{"formula": "GaP (gallium phosphide)", "case": "Ti_Ga, defect charge +1, concentration 1e20 cm⁻³, carrier-phonon scattering not included", "xc": "r2SCAN + T-matrix and Boltzmann transport", "remark": "this method missed its lab check on dopants that give free carriers; the defect's scattering is probably a little low", "mean phonon-defect scattering rate from the force-constant change alone (0.5 THz) [ns⁻¹]": 0.020, "mean phonon-defect scattering rate from the force-constant change alone (1 THz) [ns⁻¹]": 0.36, "mean phonon-defect scattering rate from the force-constant change alone (1.5 THz) [ns⁻¹]": 2.3, "mean phonon-defect scattering rate from the force-constant change alone (2 THz) [ns⁻¹]": 9.9, "mean phonon-defect scattering rate from the force-constant change alone (3 THz) [ns⁻¹]": 47}
{"formula": "bare Mo(110) surface", "case": "bis(ethylcyclopentadienyl)ruthenium adsorbed on a full inhibitor layer of acetylacetone (enol) (bound by Hacac → C5H7O2* + ½ H2; 3.3 per nm²), 1.54 nm² supercell", "xc": "optB88-vdW//r2SCAN+rVV10", "remark": "not checked against measurements", "molecular adsorption energy (negative if bound) [eV]": -0.81}
{"formula": "adsorbed oxygen atom on a rhodium (211) surface already carrying 1.7 cyclopentadienyl ligands per square nanometer", "case": "surface cell area 1.78 nm²", "xc": "RPBE//rev-vdW-DF2", "remark": "the same calculation in rev-vdW-DF2 missed its lab check on clean surfaces; the search may have missed a lower arrangement of the layer", "formation energy (against H2O(g) and H2(g)) [eV]": 0.29}
{"formula": "O vacancy in amorphous In–Ga–Zn–O with a cation ratio In:Ga:Zn of 1:3:6", "case": "realization no. 7 of the 154-atom cell", "xc": "HSE06 (relaxed in HSE06)", "remark": "a learned potential made the glass; not checked against measurements", "long-range migration barrier from the deepest site (charge +2) [eV]": 1.87}
{"formula": "[Ti(PO4)(OH)3(H2O)]2- (solvent: water)", "case": "distorted octahedral, singlet, ligand bound by 2 phosphoryl O; ligand, in any protonation state: phosphate", "xc": "B3LYP-D4/C-PCM with no outer waters", "highest harmonic wavenumber [cm-1]": 3809}
{"formula": "Al3Ir", "sg": "P63/mmc", "case": "Al-Ir divacancy", "xc": "DFT (PBEsol)", "remark": "the same calculation in r2SCAN missed its lab check on diffusion in compounds; a lower path may exist; may not be converged with the cell's size; the crystal distorts easily, so it may depend on the cell", "migration barrier (along c) [eV]": 3.16, "migration barrier counted from the lowest metastable state on its path (along c) [eV]": 3.06}
{"formula": "hydroxylated monoclinic (-111) HfO2 with surface densities of 2.3 × 10¹⁴ cm⁻² terminal OH, 2.3 × 10¹⁴ cm⁻² bridging OH and 2.3 × 10¹⁴ cm⁻² H2O", "case": "O atom (in CHO2; bonded to C, and to Hf of the surface) of reacted HCOOH (split into CHO2 (on Hf) and H (on O)), at a coverage of 0.76/nm²", "xc": "PBEsol ΔSCF on r2SCAN+rVV10 geometries", "remark": "its lab check passed, but had no case like this; other products may be lower", "core-level O 1s binding energy (from the vacuum level of the adsorbate-free surface, calibrated to one measured line) [eV]": 537.00, "core-level O 1s binding-energy shift (relative to the substrate's own line) [eV]": 2.11}
{"formula": "wurtzite GaN co-doped with Mg (33.3% of cation sites) and Nb (16.7% of cation sites)", "case": "unstressed, one Ga24Mg16Nb8N48 SQS, uniform polarity inversion across the flat-layer hexagonal state", "xc": "r2SCAN+rVV10", "remark": "not checked against measurements", "switching barrier [meV per formula unit]": 116.2, "energy of the reversed state relative to the start, with the dopants left in place [meV per formula unit]": -6.6, "spontaneous polarization (half the charge switched along c) [μC/cm²]": 117.9}
{"formula": "gaseous Co(PF3)2⁺", "case": "cation of: bis(trifluorophosphine)cobalt", "xc": "ωB97M-V//ωB97X-D3(BJ)", "ground-state spin multiplicity": 3}
{"formula": "Pca2₁ Hf0.75Zr0.25O2", "case": "σ = 0, single SQS configuration, Hf24Zr8O64", "xc": "r2SCAN meta-GGA", "mean static permittivity (at fixed strain)": 22.6, "static permittivity along the long axis a (at fixed strain)": 19.8, "static permittivity along b (at fixed strain)": 24.7, "static permittivity along the polar axis c (at fixed strain)": 23.2}
{"formula": "diamond cubic Si", "sg": "Fd-3m", "case": "N on Si's site next to interstitial O, charge +1, atom: O with 2 Si at 1.61 to 1.65 Å, part of the defect", "xc": "HSE06 ΔSCF on r2SCAN geometries", "remark": "such values missed their lab check; one k-point can split like atoms by about 0.3 eV", "core-level O 1s binding-energy shift (relative to interstitial O at charge 0) [eV]": 0.69}
{"formula": "alpha-quartz silica", "case": "C_Si–Cu_i pair, charge +1, C2 symmetry, local vibrational mode: the 2nd highest of 4, in a phonon gap", "xc": "r2SCAN meta-GGA", "remark": "its lab check passed, but had no case like this; the structure may be metastable in r2SCAN", "isotope shift of the harmonic wavenumber (¹³C in place of ¹²C at the defect's C) [cm-1]": -15.4}